| Formula | Space group | Functional | Harmonic mean of the directional hole effective masses [m_e] |
|---|---|---|---|
| Al<sub>3</sub>As<sub>2</sub>Sb | I-4m2 | WC | 0.205 |
| BeTe | F-43m | MS2 | 0.303 |